First-principles data

Hf₂SnS₆ [P3̄m1, trigonal]
functional: HSE
theoretical widest band gap in the vicinity of the Fermi level: 1.868 eV
theoretical energy of the lowest unoccupied state relative to the highest occupied state: 1.868 eV

HfZr₃O₈ [I4̄2m, tetragonal], F on the O site (next to 1 Hf and 1 Zr), 1 out of 16
functional: revPBE
remark: doubtful: the moment doesn't fit the electron count, so bands are partly filled on this k-mesh
total magnetic moment per cell: 0.535 μB
maximum spin magnetic moment on a single atom: 0.078 μB

WSSe [P-3m1], sheet, 3 layers
functional: PBE+D3(BJ)
mean nearest-neighbour distance: 2.454 Å
thickness between the outermost atoms: 15.76 Å
average layer-to-layer distance: 6.248 Å

GeP (germanium monophosphide), neutral vacant Ge site (site 3 of 3) in a sheet, supercell size: 36 atoms
functional: GGA-PBE
E_vac − E_VBM: 5.21 eV

(101̄0) wurtzite zinc monoxide surface [P6₃mc, hexagonal], slab thickness = 11.2 Å
functional: MACE-MPA-0 (machine-learned potential)
surface energy per unit area: 0.89 J/m^2

chalcopyrite CdSiAs2 [I-42d], Cu substituting for Cd, 1 in 8
functional: r²SCAN
substitutional energy: 1.05 eV

Ta₂VO₆ [P4₂/mnm, tetragonal]
functional: PW91
remark: not the ground state
maximum spin magnetic moment on a single atom: 2.248 μB

MnP-type NiSi [Pnma], (001) surface, 8.3 Å film
functional: r²SCAN
density of states within about 0.2 eV of the Fermi energy: 0.466 states/eV per atom

MoSSe [Cm, monoclinic], 2D slab, 4-layer-thick film
functional: PBE+D3(BJ)
cleavage energy Ecl: 0.56 J/m^2

Pb₂SnS₃ [P3̄m1, trigonal], neutral Sn-on-S antisite (next to 6 Pb), 24-atom supercell, referenced to the pure elements
functional: GGA-PBEsol
E_form: 2.77 eV

Mo₄SSe₃Te₄ [Pm, monoclinic], neutral vacant Se site (site 3 of 3), supercell size: 24 atoms
functional: DFT-LDA
total magnetic moment per cell: 0.000 μB
maximum spin magnetic moment on a single atom: 0.000 μB

L10 AuAg [P4/mmm, tetragonal]
functional: PW91
remark: doubtful: it includes the strain energy of another functional's geometry
enthalpy of formation: -0.06 eV/atom
experimental value: Ag0.5Au0.5 (alloy, Fm-3m): formation enthalpy = -0.95 kcal/mol (solid solution)

HfZrGe₂O₈ [I4̄m2, tetragonal]
functional: RPBE
harmonic average of the effective mass of holes over crystal directions: 2.496 m_e

(010) Ga₄AlAs₅ surface [Cm, monoclinic], slab thickness = 4.1 Å
functional: vdW-DF
E_vac − E_VBM: 5.26 eV

Ti5AlSiC3 [R3m]
functional: GGA-PBEsol
unit cell dimension a: 3.041 Å
lattice parameter c: 46.82 Å

Rb3Cl2Br [P-6m2], Se substituting for Br, 1 in 4
functional: PET-OMat-S+D3(BJ) (machine-learned potential)
substitutional energy: 3.02 eV

CdZnO₂ [P3m1, trigonal], N on the O site (site 2 of 8), N doping level: 12.5%
functional: SCAN
remark: doubtful: the moment doesn't fit the electron count, so bands are partly filled on this k-mesh
total magnetic moment per cell: 0.763 μB
maximum spin magnetic moment on a single atom: 0.428 μB

Al3AsP2 [Cmc21]
functional: GGA-PBE
mean separation ⟨d⟩ between arsenic and its 4 closest neighbors: 2.475 Å

Re₂S₃Se [Pm, monoclinic], P on the Se site, 1 out of 4
functional: PBE+D3(BJ)
substitutional energy: 0.16 eV

Ni3Bi4 [C2/m], (001) surface, 11.1 Å film
functional: DFT-LDA
work function: 4.23 eV

Sn₃Se₅S [R3, rhombohedral], 2D slab, 2-layer-thick film
functional: PET-OMAD-S+D3(BJ) (machine-learned potential)
cleavage energy Ecl: 0.61 J/m^2

(100) InAl₂PAs₂ surface [Imm2, orthorhombic], slab thickness = 4.1 Å
functional: GGA-PBE
theoretical energy band gap: 1.89 eV

(0001) β-trigermanium tetranitride surface, slab thickness = 7.8 Å
functional: GGA-PBE
conduction band minimum below the vacuum level: 5.31 eV

WMo2Si6 [Immm], (001) surface, 9.6 Å film
functional: GGA-PBEsol
surface energy per unit area: 2.93 J/m^2

(112̄0) Al₂PAs surface [P3m1, trigonal], slab thickness = 9.9 Å
functional: DFT-LDA
E_vac − E_VBM: 5.68 eV

Na₃LiI₄ [R3̄m, rhombohedral]
functional: PET-OMat-S (machine-learned potential)
enthalpy of formation: -1.35 eV/atom

GeSi₃ [C2, monoclinic], neutral F interstitial defect, supercell size: 24 atoms
functional: HSEsol
remark: doubtful
total magnetic moment per cell: 0.239 μB
maximum spin magnetic moment on a single atom: 0.036 μB

In₂GaSb₃ [P3m1, trigonal], neutral Sb-on-In antisite (site 1 of 2), in-plane biaxial strain of +2%, (0001) orientation (pseudocubic {111}), 24-atom simulation cell, elemental phases as reference
functional: GGA-PBEsol
E_form: 1.31 eV

BaZnOS (barium zinc oxysulfide) [Cmcm, orthorhombic], (100) surface, slab thickness = 9.8 Å
functional: optB88-vdW
E_vac − E_VBM: 4.30 eV

CrF₂ (chromous fluoride) [P2₁/c, monoclinic], (010) surface, slab thickness = 9.3 Å
functional: HSE
net spin moment: 1.33 μ_B/atom

SiGe [Iba2, orthorhombic], neutral Ge-on-Si antisite, 32-atom supercell, Si-rich conditions
functional: PET-OMAD-S (machine-learned potential)
E_form: -0.26 eV

(100) Ti₂SeS surface [Imm2, orthorhombic], slab thickness = 8.4 Å
functional: r²SCAN
density of states within about 0.2 eV of the Fermi energy: 0.638 states/eV per atom